Sc2ZnPb in P4/mmm, +1.5% uniaxial strain along [100] | DFT (PBEsol) | calculated electronic band gap 0.00 eV